DFT results

When YScSe2O6F2 [#6] is calculated with SevenNet-0 (machine-learned potential), the E_f is -2.4 eV atom⁻¹. When Rb2AgAuH6 [#139] is calculated with WC (remark: doubtful: it includes the strain energy of another functional's geometry), the E_f is -0.1 eV atom⁻¹. When SrScPt2Ga2 [#164] is calculated with N12 (remark: doubtful: it includes the strain energy of another functional's geometry), the E_f is -0.9 eV atom⁻¹. When NbWCl8 [#5] is calculated with PET-MAD-S 1.6 (machine-learned potential) (remark: doubtful: it includes the strain energy of another functional's geometry), the E_f is -1.3 eV atom⁻¹. When Ba2Zn [#139] is calculated with vdW-DF3-opt1 (remark: doubtful: it includes the strain energy of another functional's geometry), the E_f is -0.2 eV atom⁻¹. When CaPd4Ga6 [#187] is calculated with r2SCAN meta-GGA, the E_f is -0.6 eV atom⁻¹. We ran SevenNet-0+D3(BJ) (machine-learned potential) on PbMnBr4 [#10] and found that its E_f is -1.1 eV atom⁻¹. When Co3RhNi4Cu6 [#6] is calculated with DFT (PBEsol), the E_f is 0.1 eV atom⁻¹. When Sc3FeIn3Ge2 [#189] is calculated with PET-OMat-S (machine-learned potential), the E_f is -0.4 eV atom⁻¹. We ran r2SCAN+rVV10 on IrNi3 [#123] (remark: doubtful: it includes the strain energy of another functional's geometry) and found that its E_f is 0.1 eV atom⁻¹. When ordered Zr2ZnIn0.75Ga0.25 [#71] is calculated with DFT (PBEsol), the E_f is -0.4 eV atom⁻¹. We ran r2SCAN meta-GGA on SnSi2Ge3 [#36] and found that its E_f is 0.1 eV atom⁻¹. When Ga2Al2PAs3 [Pmm2] is calculated with HSE06 hybrid DFT, the E_f is -0.6 eV atom⁻¹. When ordered Cs0.375Na0.625Te [#8] is calculated with vdW-DF-cx (remark: doubtful: it includes the strain energy of another functional's geometry), the E_f is -0.8 eV atom⁻¹. We ran DFT (PBEsol) on AlYO3 [#12] and found that its E_f is -3.3 eV atom⁻¹. In experiments on AlYO3 (perovskite, Pnma), the formation enthalpy is -1813.4 kJ/mol (298 K). We ran r2SCAN meta-GGA on BaGa4 [#139] and found that its E_f is -0.5 eV atom⁻¹. When Zr4FeGa [#124] is calculated with r2SCAN+rVV10, the E_f is -0.2 eV atom⁻¹. We ran vdW-DF2 on MgAuZn2 [I4/mmm] (remark: doubtful: it includes the strain energy of another functional's geometry) and found that its E_f is -0.2 eV atom⁻¹. We ran SCAN on Zr3Pt [#223] (remark: doubtful: it includes the strain energy of another functional's geometry) and found that its E_f is -0.8 eV atom⁻¹. We ran r2SCAN meta-GGA on ordered CaCd0.75Hg0.25Ge [#121] and found that its E_f is -0.5 eV atom⁻¹. When MnCo3Ni6 [#11] is calculated with r2SCAN meta-GGA, the E_f is -0.1 eV atom⁻¹. When ordered BaTe0.25Se0.75 [#229] is calculated with RPA@r2SCAN, the E_f is -2.1 eV atom⁻¹. We ran vdW-DF-cx on YGa3 [Pm-3m] (remark: doubtful: it includes the strain energy of another functional's geometry) and found that its E_f is -0.6 eV atom⁻¹. When BaSrZnBi2 [#36] is calculated with PET-OMat-S+D3(BJ) (machine-learned potential), the E_f is -0.7 eV atom⁻¹. When Ba4H4Se4I3Br [Cm] is calculated with HSE06 hybrid DFT (remark: doubtful: it includes the strain energy of another functional's geometry), the E_f is -1.4 eV atom⁻¹. When SnGe3Si9C [#8] is calculated with DFT (PBEsol), the E_f is 0.1 eV atom⁻¹. When Zr2S3 [#12] is calculated with SevenNet-l3i5 (machine-learned potential), the E_f is -1.6 eV atom⁻¹. When InGeGaTe3 [P3m1] is calculated with DFT (PBEsol), the E_f is -0.2 eV atom⁻¹. When Y3NiAl3Ge2 [#189] is calculated with r2SCAN+rVV10, the E_f is -0.8 eV atom⁻¹. When Hf3Pt2NiAl3 [#189] is calculated with HSE06 hybrid DFT (remark: doubtful: it includes the strain energy of another functional's geometry), the E_f is -1.0 eV atom⁻¹. When Sb2AsTe2 [#12] is calculated with HSE06+D3(BJ) (remark: doubtful: it includes the strain energy of another functional's geometry), the E_f is 0.0 eV atom⁻¹. When ordered In0.75Ga0.25Se0.75S0.25 [#26] is calculated with DFT-LDA (remark: doubtful: it includes the strain energy of another functional's geometry), the E_f is -0.5 eV atom⁻¹.